Computed values

* SiGe (R-3m), +0.5% axial strain in the [0001] direction: LDA (remark: doubtful: the gap is so narrow that the bands may be inverted) average electron effective mass 0.19 m_e
* CdHg2Zn5Se8 (Pm): LDA (remark: doubtful: the gap is so narrow that the bands may be inverted) average electron effective mass 0.04 m_e